Si9Sb in R3m by r2SCAN+rVV10 → magnetic moment 0.00 Bohr magnetons per atom
Y2Rh3Ge in R-3m by r2SCAN meta-GGA → magnetic moment 0.00 Bohr magnetons per atom
P3O4F5 in P1 by r2SCAN+D4 → magnetic moment 0.00 Bohr magnetons per atom
Heusler LaCu2In by r2SCAN meta-GGA → magnetic moment 0.00 Bohr magnetons per atom
CrVSCl3 in C2/c by r2SCAN+U+rVV10 → magnetic moment 0.00 Bohr magnetons per atom
SrMn6O12F in P1 by r2SCAN meta-GGA (remark: the magnetic order is undecided) → magnetic moment 0.55 Bohr magnetons per atom
RbSnF3 in P63mc by r2SCAN meta-GGA → magnetic moment 0.00 Bohr magnetons per atom
SeOCl2 in P-1 by r2SCAN+rVV10 → magnetic moment 0.00 Bohr magnetons per atom